Calculations on a S_Se center (site 6 of 6) in ordered In0.25Ga0.75Te0.25Se0.75 in P1 (1-in-12 replacement) with r²SCAN+D3(BJ) yield a computed largest eigenvalue gap in the neighborhood of the Fermi level of 0.609 eV and a computed ε(lowest unoccupied) − ε(highest occupied) of 0.609 eV. Calculations on SrIn2N2 in P63/mmc with PBEsol yield a ΔE_f of -0.38 eV per atom. With PBEsol, we obtain for a (100) slab of RhCo8 in I4/mmm (thickness t = 14.9 Å) a total magnetic moment per atom of 1.57 μB per atom. Calculations on a Ta_Y center in Y3AlO in Pm-3m (1-in-24 replacement) with LDA yield a D(E) averaged from about 0.4 eV below to about 0.4 eV above E_F of 0.570 states/eV per atom. With M06-SX, we obtain for a neutral F_i center in CoPbO6At in P312 (cell size N_atoms = 27) (remark: doubtful: the moment doesn't fit the electron count, so bands are partly filled on this k-mesh) a computed largest eigenvalue gap in the neighborhood of the Fermi level of 1.596 eV, a computed ε(lowest unoccupied) − ε(highest occupied) of 0.000 eV, a total spin magnetic moment of the cell of 0.750 Bohr magnetons and a largest atomic spin magnetic moment of 0.071 Bohr magnetons. Calculations on RuCo3Cu in R3m with PBEsol yield a transverse acoustic velocity v_T in polycrystalline form of 3.268 km s⁻¹ and an elastic-constant Debye temperature T_D of 483.4 K. Calculations on a (11-20) slab of CoNiCu3 in R3m (thickness t = 3.7 Å) with r²SCAN+rVV10 yield a total magnetic moment per atom of 0.54 μB per atom. With HSE06, we obtain for a (10-10) slab of MoNi2 in P6/mmm (thickness t = 10.5 Å) a WF of 4.90 eV. Calculations on a Sc_Hf center in HfTi5C3 in C2/m (1-in-4 replacement) with PBEsol yield a substitutional energy of 0.49 eV. With HSE06, we obtain for ZrW4O12 in I4/mmm a D(E) averaged from about 0.4 eV below to about 0.4 eV above E_F of 0.173 states/eV per atom. With r2SCAN, we obtain for a Ni_Pt center in L12 CrPt3 (1-in-24 replacement) a substitutional energy of 0.24 eV. Calculations on a (100) slab of Hf2NbCN2 in I4mm (thickness t = 9.5 Å) with PET-OMat-S (machine-learned potential) yield a surface energy per unit area of 2.47 J m⁻². With PBEsol, we obtain for a (010) slab of Cs2AgVS4 in Fddd (thickness t = 7.0 Å) a conduction band minimum below the vacuum level of 3.04 eV. Calculations on MgTl2SiSe4 in I-42m with r2SCAN yield a C33 of 81.35 GPa, a C44 of 8.15 GPa, a Hill-averaged Poisson ratio of 0.322, a polycrystalline P-wave velocity of 2.770 km s⁻¹, a transverse acoustic velocity v_T in polycrystalline form of 1.419 km s⁻¹ and an elastic-constant Debye temperature T_D of 157.7 K. Calculations on ordered Sc0.25Ga0.5Al0.25N in Amm2 with HSE12 yield a computed largest eigenvalue gap in the neighborhood of the Fermi level of 4.088 eV and a computed ε(lowest unoccupied) − ε(highest occupied) of 4.088 eV. With LDA, we obtain for a (0001) slab of Nb3W in R-3m (thickness t = 4.6 Å) (remark: doubtful: it includes the strain energy of another functional's geometry) a surface energy per unit area of 3.14 J m⁻². With HSE06, we obtain for a neutral Mn_i center in Rb2Mn3Se4 in Ibam (36-atom supercell, elemental reference states) (remark: not the ground state; doubtful: it includes the strain energy of another functional's geometry) a defect formation enthalpy ΔH_f of 1.74 eV. Calculations on Sn substituting for Ti (site 1 of 4) in Ti8CN4 in P-4m2 (1 in 16) with MACE-MPA-0 (machine-learned potential) yield a substitutional energy of 4.34 eV. With PBEsol, we obtain for IrPd2Te6 in P-31m a D(E) averaged from about 0.4 eV below to about 0.4 eV above E_F of 0.386 states/eV per atom. With PBEsol, we obtain for Cd4SeTe3 in Amm2 a m_h* (harmonic average over directions) of 0.136 m0, a G_H of 14.43 GPa, a polycrystalline Young's modulus (Hill) of 39.00 GPa, a Hill-averaged Poisson ratio of 0.351, a polycrystalline P-wave velocity of 3.298 km s⁻¹ and a transverse acoustic velocity v_T in polycrystalline form of 1.578 km s⁻¹. With BEEF-vdW, we obtain for VSn3Se8 in P-3m1 a D(E) averaged from about 0.4 eV below to about 0.4 eV above E_F of 0.613 states/eV per atom, a spin polarisation of the electronic states near the Fermi level of 39.58 % and a largest atomic spin magnetic moment of 1.275 Bohr magnetons. Calculations on Sr2Pd5P2 in P4/mmm with optPBE-vdW yield a D(E) averaged from about 0.4 eV below to about 0.4 eV above E_F of 0.380 states/eV per atom. With PET-OMat-S (machine-learned potential), we obtain for Nb4Si4Bi3Sb in I4mm a G_H of 76.97 GPa, a polycrystalline Young's modulus (Hill) of 188.2 GPa, a frequency of the highest optical mode at Γ in the computed cell of 352.4 cm⁻¹, an energy relative to the composition-weighted average of NbSiSb and NbSiBi in their P4/nmm forms of 6.903 meV/atom, a Hill-averaged Poisson ratio of 0.223 and a polycrystalline P-wave velocity of 4.980 km s⁻¹. Calculations on a (001) slab of CoNiSi in Pnma (thickness t = 3.5 Å) with PBEsol yield a surface energy per unit area of 2.48 J m⁻². With PET-OMAD-S (machine-learned potential), we obtain for a neutral Va_Zn center in ordered Mg2.5Zn0.5Ag in Pbam (32-atom supercell, elemental reference states) a defect formation enthalpy ΔH_f of 0.42 eV. Calculations on PdPt3S8 in C2/m with PBEsol yield a D(E) averaged from about 0.4 eV below to about 0.4 eV above E_F of 0.587 states/eV per atom. With r2SCAN, we obtain for a Ge_Al center in Mg3Zn8Al in R3m (1-in-4 replacement) (remark: doubtful) a D(E) averaged from about 0.4 eV below to about 0.4 eV above E_F of 0.247 states/eV per atom. With r²SCAN+D3(BJ), we obtain for an As_Sb center in Sb2STe2 in R-3m (1-in-14 replacement) a substitutional energy of 0.45 eV. Calculations on Pb substituting for In in ScZr9In2 in P4/mmm (1 in 4) with r²SCAN+rVV10 yield a substitutional energy of 0.22 eV. With r2SCAN, we obtain for the (10-10) surface of La2Zn6Ge3 in P-62m (6.6 Å film) (remark: doubtful) a D(E) averaged from about 0.2 eV below to about 0.2 eV above E_F of 0.390 states/eV per atom. Calculations on a (100) slab of CaPd2PAs in I4mm (thickness t = 4.2 Å) with HSE06 (remark: doubtful: it includes the strain energy of another functional's geometry) yield a surface energy per unit area of 0.84 J m⁻². Calculations on a neutral Ga vacancy (4-fold site) in LaRuNiGa2 in P4/nmm (30-atom cell, from the pure elements) with PBEsol (remark: doubtful: the cell's symmetry or starting geometry may have kept it from a lower structure) yield a defect formation enthalpy ΔH_f of 1.89 eV.